crystal  symmetry  system  theory  remark  result
CaPt2Ge2  P4/nmm, No. 129  cell and coordinates from the r²SCAN meta-GGA  LAK + Boltzmann transport with a constant relaxation time  the same calculation in r2SCAN missed its lab check on Hall coefficients for a constant mean free path; the mean Hall coefficient's sign depends on the scattering that is assumed; so anisotropic that a polycrystal's value can lie far from the mean  ordinary Hall coefficient for B ∥ a and ωcτ ≪ 1 at 295 K (RH < 0 for electrons) -0.409 ×10⁻¹⁰ m³/C; normal Hall coefficient at 295 K in a weak magnetic field parallel to c (negative for n-type conduction) -0.412 ×10⁻¹⁰ m³/C; ordinary ⟨RH⟩ (295 K, B → 0, orientation average) -0.410 ×10⁻¹⁰ m³/C
Ga+Nb co-substituted Hf0.5Zr0.5O2 with the tetragonal P42/nmc structure (cation-site fractions: 12.5% Ga, 12.5% Nb)  -  zero pressure, one Hf12Zr12Ga4Nb4O64 SQS  r2SCAN meta-GGA  not checked against measurements; the tetragonal cell is distorted, and is tetragonal only on average  shortest lattice parameter of the pseudocubic cell 5.028 Å; intermediate pseudocubic lattice constant 5.040 Å; length of the longest pseudocubic cell edge 5.306 Å
the gas-phase reaction SiFCl3 → SiFCl2 + Cl  -  -  ωB97M(2)//PBE0-D3(BJ)  -  bond dissociation energy at 298 K (as an enthalpy) 470.2 kJ/mol
acetylacetone (enol) adsorbed on α-cristobalite SiO2(101) with 4.9 Si-CH3 per nm²  -  coverage 0.61 per nm², reacted: C6H11O2 (with CH3 from the surface, on Si), 1 O-H bond opened and 1 O-H bond formed  rev-vdW-DF2//r2SCAN+rVV10  not checked against measurements; other products may be lower  reactive adsorption energy from the gas (negative if exothermic) -0.61 eV
regular Ge-O bond near the interface of GeO2 on Ge(001)  -  1.4 Å into the amorphous GeO2 from interface 1, total charge 0, reaction: Ge-O + HF → Ge-F + H-O  HSE06 + transition-state theory with a kT/h prefactor  one path at one site in one model; may include a change elsewhere in the stack; the reactants have a lower arrangement; not checked against measurements  log10 of the ZPE-corrected forward rate constant in s⁻¹ at 125 °C 5.4; log10 of the ZPE-corrected forward rate constant in s⁻¹ at 400 °C 8.7
β-Si3N4(10-10) functionalized with NH2 at 4.5/nm² and NH at 4.5/nm²  -  band of the antisymmetric N-H stretch of hydrogen-bonded NH2 bonded to Si (6 modes per cell), cell area 1.3 nm²  DFT (PBEsol)  -  average length of the bonds undergoing the stretching vibration 1.027 Å
antipolar orthorhombic (Pbca) ZrO2 with Ba on 3.12% of the cation sites and compensating vacancies on 1.56% of the O sites  -  clamped to the polar phase's (111) plane at -3% biaxial strain, in its own lowest orientation, one quasi-random Zr31BaO63 cell  r2SCAN+rVV10  -  volume per cation 32.97 Å^3; mean biaxial stress (tension positive) -10.7 GPa
InGaZnO4 in a low-density amorphous state at 4.75 g/cm³  -  11 non-hydroxyl O atoms (those within 4 Å of the defect) at interstitial H (charge +1; as a hydroxyl; nearest metals In at 2.5 Å, In at 2.6 Å, In at 2.7 Å, Zn at 2.9 Å and Ga at 3.2 Å)  r2SCAN meta-GGA  not checked against measurements; a learned potential made the glass; without the cell's charged background, about 0.2 eV higher per unit of positive charge  initial-state contribution to the mean oxygen 1s binding-energy shift from the same atoms in the absence of the defect 0.18 eV